At the DFT (r2SCAN) level, monoclinic chromium diarsenide (CrAs2) (No. 12) (under uniaxial strain of +4.5% in the [001] direction, other dimensions fixed) shows a mean distance to the nearest neighbour of 2.471 Å, a shortest distance from Cr to its first shell of neighbours of 2.467 Å and a longest distance from Cr to its first shell of neighbours of 2.918 Å.